amorphous gallium zinc oxide with an atomic Ga:Zn ratio of 1:2, random atom, undefected by r2SCAN ΔSCF (remark: not checked against measurements; a learned potential made the glass) -> site-averaged Ga 2p CLS (4 sites, site BE minus mean Ga BE in the defect-free film) -0.23 eV, Ga 2p core-level binding energy shift relative to the Ga average in the defect-free film (minimum over 4 sites) -0.61 eV, Ga 2p core-level binding energy shift relative to the Ga average in the defect-free film (maximum over 4 sites) 0.12 eV, 1-sigma scatter of the gallium 2p core-electron binding energy shift (ΔCEBE) across 4 sites 0.33 eV, site-averaged O 1s CLS (16 sites, site BE minus mean O BE in the defect-free film) 0.05 eV, O 1s core-level binding energy shift relative to the O average in the defect-free film (minimum over 16 sites) -0.76 eV
monoclinic HfO2 (space group P2_1/c), Ta on the Hf site, charge -1, spin 1, about C1 symmetry, nucleus: Hf with 7 O at 2.06 to 2.25 Å, 3.39 Å from the atom with the most spin by HSE06 (remark: hardly checked against measurements for such a metal; the isotropic part lacks core polarization) -> isotropic hyperfine coupling constant of ¹⁷⁷Hf 6.57 MHz, ¹⁷⁷Hf anisotropic hyperfine parameter b (A∥ = a + 2b) -0.18 MHz
normal O site near the interface of an amorphous HfO2 film on amorphous InGaZn4O7, 0.6 Å into the amorphous InGaZn4O7 from interface 1, total charge +1, reaction: O-H → H on another O, sought towards the channel's middle by HSE06 (remark: one path at one site in one model; not checked against measurements) -> E_a (forward) 0.09 eV, reverse energy barrier 0.14 eV, total-energy change from initial to final state -0.06 eV
GeSi3 (space group P-4m2), Mo on the Ge site, ordered structure, atoms exchanged with the bulk elements by HSE06 (remark: a hybrid suits this metal reservoir poorly; not checked against measurements) -> formation energy with the Fermi level at midgap 2.91 eV, favoured charge state with the Fermi energy at the middle of the band gap 0.00 e, charge-state 0 formation energy (E_F at the VB maximum) 2.91 eV, charge-state -1 formation energy (E_F at the VB maximum) 3.83 eV
the gas-phase dissociative ionization e⁻ + dmap → (CH3)2NCH2C(O)CH3⁺ + H + 2 e⁻, parent molecule: 1-dimethylamino-2-propoxyl radical by ωB97M-V//ωB97X-D3(BJ) (remark: not checked against measurements) -> 0 K thermochemical limit for the reaction 8.24 eV
aqueous cleavage of the Si-H bond of Si(OSiH3)2(SiH3)-H (a cluster model of silicon's native oxide) by F⁻, associative pathway, 3 additional explicit waters, etchant concentration 1 mol/L by ωB97M-V/C-PCM//B3LYP-D4 (remark: this method missed its lab check; no saddle was found, so a constrained structure stands in for it) -> activation free energy from the separated reactants to the first transition state (Si–F bond formation) at 25 °C 50.7 kJ/mol
process CoCl2(PH3)(g) + e⁻ → CoCl(PH3)(g) + Cl⁺(g) + 2e⁻ by CCSD(T)//ωB97X-D3(BJ) (remark: not checked against measurements) -> 0 K thermochemical limit for the reaction 16.34 eV
monoclinic Ga2O3, N on the O site, lowest formation energy configuration for each q by HSE06 (remark: its two charges lie on unlike sites or axes; not checked against measurements) -> acceptor ionization energy (1−/0) 2.47 eV, pressure derivative of the (0/-1) level position above the valence-band maximum 10 meV/GPa, pressure coefficient of the energy separation from the (0/-1) level up to the CBM 36 meV/GPa; vs measured: Ga2O3 (β, C2/m): defect level above the valence band = 0.165 eV (film, for N, acceptor)
polar o-HfO2 co-doped on the cation sublattice with Sc (3.12%) and Ta (3.12%), no applied stress, random alloy modelled by one Hf30ScTaO64 SQS, single-domain, axis convention: 1 the longest axis, 3 parallel to P on the fluorite-referenced branch by r2SCAN (remark: not checked against measurements) -> stiffness tensor element c11 382 GPa, stiffness tensor element c22 415 GPa, stiffness tensor element c33 408 GPa, stiffness tensor element c23 132 GPa, stiffness tensor element c13 109 GPa, stiffness tensor element c12 145 GPa
amorphous In2O3 (a-In2O3), O atom (neighbours In at 2.10 Å (which has 4 O), In at 2.14 Å (6 O), In at 2.17 Å (5 O), In at 2.52 Å (6 O); 2.51 Å from the defect) at an O vacancy holding one H (charge 0; as H on metal; the missing O was bonded to 3 In; nearest metals In at 1.6 Å, In at 2.1 Å, In at 2.4 Å, In at 3.1 Å and In at 3.8 Å) by r2SCAN (remark: not checked against measurements; a learned potential made the glass; this form is never the stable one in HSE06) -> ¹⁷O a_iso -63.4 MHz, ¹⁷O hyperfine principal value (smallest in magnitude) -52.6 MHz, principal ¹⁷O hyperfine coupling constant of intermediate magnitude -52.8 MHz, largest-magnitude principal value of the ¹⁷O hyperfine tensor -84.8 MHz
a-TiO2 slab with 4.1 surface OH per nm², reaction C5H13O3Si* + H* → C5H14O3Si at a full inhibitor layer of trimethoxy(propyl)silane (bound by Si(nPr)(OMe)3 + H* → SiC5H13O2* + CH4O; 2.0 per nm²), 1.46 nm² of surface per supercell by r2SCAN+rVV10 (remark: this method missed its lab check on layers' densities and losses; one patch of a glass that a learned potential made) -> activation energy 0.82 eV, heat of reaction at the DFT energy level (ΔE), to adsorbed products 0.79 eV, reaction energy with products at infinite separation 2.71 eV, desorption energy of the gaseous by-product 1.92 eV
gas-phase dissociative electron attachment e⁻ + MoO(NMe2)2 → Mo(NMe2)2⁻ + O by B2GP-PLYP-D3(BJ)//ωB97X-D3(BJ) (remark: not checked against measurements; spin-contaminated) -> 0 K thermochemical limit for the reaction 6.68 eV
gas-phase dissociative electron attachment e⁻ + toluene → C7H7 (SMILES Cc1[c]cccc1) + H⁻ by PBE0-D3(BJ)//ωB97X-D3(BJ) (remark: not checked against measurements) -> 0 K thermochemical limit for the reaction 4.06 eV
reaction CH3C(CH)CC(CH2)CH3* + O* → CH3C(CH)CC(CH)CH3* + OH* on the Ru(10-11) surface by r2SCAN+rVV10//rev-vdW-DF2 (remark: the same calculation in rev-vdW-DF2 missed its lab check) -> E_a relative to separately adsorbed reactants 1.62 eV
the reaction SiCl3OH* → SiCl3* + OH* on Si-terminated hexagonal MoSi2(10-11) by rev-vdW-DF2 (remark: not checked against measurements) -> reaction energy relative to isolated adsorbed species, without coadsorbate interactions -0.38 eV
gas-phase ion-pair formation e⁻ + Hmmp → CH3OCHC(CH3)2OH⁺ + H⁻ + e⁻, parent molecule: 1-methoxy-2-methyl-2-propanol by B2GP-PLYP-D3(BJ)//ωB97X-D3(BJ) (remark: not checked against measurements) -> 0 K thermochemical limit for the reaction 9.76 eV
TiI* → Ti* + I* on Al-terminated γ-TiAl(110) by r2SCAN+rVV10//rev-vdW-DF2 (remark: this method puts whole depositions too far uphill; the energy of spin polarization is rev-vdW-DF2's; the slab's lower magnetic state isn't used) -> reaction energy relative to isolated adsorbed species, without coadsorbate interactions 0.94 eV
oxidative attack of HOCl on the Si–Si bond of Si(SiH3)2(OH)–SiH3 (a cluster representing silicon) in water, concerted oxidation with 3 additional explicit waters, etchant concentration 1 mol L⁻¹ by r2SCAN-D4/SMD//B3LYP-D4 (remark: this method missed its lab check) -> ΔG‡(25 °C, largest rise from reactants or any earlier minimum) 52.7 kJ/mol, log10 of the Eyring rate constant per bond (s⁻¹) at 25 °C and 1 M etchant 3.6
amorphous In-Ga-Zn oxide (In:Ga:Zn = 3:2:1), In atom (bonded to 6 O at 2.12 to 2.27 Å), defect-free, quenched sample 2 by r2SCAN (remark: such values missed their lab check, which had only other elements; a learned potential made the glass) -> ¹¹⁵In NQCC (C_Q) 157 MHz, η_Q 0.81
GaInZnO4 (space group R3m), Si on the Zn site, ordered host, defect charge +2, defect density 1E20/cm³, carrier scattering of phonons omitted, direction-averaged by HSE06 (partly with r2SCAN force constants) + T-matrix and Boltzmann transport (remark: the same calculation in r2SCAN missed its lab check on dopants that give free carriers; the defect's scattering is probably a little low; the real, disordered material conducts heat much less well) -> 200 K lattice thermal conductivity 26.8 W/m·K, 400 K lattice thermal conductivity 13.2 W/m·K, 600 K lattice thermal conductivity 8.97 W/m·K
TaF3 adspecies on the Si termination of TaSi2(10-12) by optB88-vdW//rev-vdW-DF2 (remark: the same calculation in rev-vdW-DF2 missed its lab check on binding energies; some starts fell apart, so it may be short-lived) -> adsorption Gibbs free energy ΔG_ads(T, p) at T = 200 °C and p = 10 Pa, harmonic approximation -1.69 eV, adsorption Gibbs free energy ΔG_ads(T, p) at T = 300 °C and p = 10 Pa, harmonic approximation -1.42 eV, adsorption Gibbs free energy ΔG_ads(T, p) at T = 400 °C and p = 10 Pa, harmonic approximation -1.16 eV
process TeCl(NH2)(g) + e⁻ → Te(NH2)(g) + Cl⁺(g) + 2e⁻ by PBE0-D3(BJ)//ωB97X-D3(BJ) (remark: not checked against measurements) -> 0 K thermochemical limit for the reaction 15.76 eV
β-Si3N4 (space group P63/m), Hf on Si's site next to Mg on Si's site, charge -2, C1 but nearly Cs symmetry by PBEsol at r2SCAN's lattice -> mean Mg–N distance (defect Mg to 4 N neighbours) 1.933 Å
the gas-phase dissociative electron attachment e⁻ + InH3(SMe2) → InH3⁻ + Me2S by CCSD(T)//ωB97X-D3(BJ) (remark: not checked against measurements) -> 0 K thermochemical limit for the reaction 0.10 eV